Calculated properties

We ran DFT-PBEsol on the Si vacancy on the Mo/Si-terminated (110) surface of C11b MoSi2 (bulk-terminated surface) (remark: not checked against measurements; this ideal face wouldn't be stable in equilibrium; may not be converged with the cell's size) and found that its E_f^eff at 300 °C (relative to stoichiometric bulk) is 1.31 eV.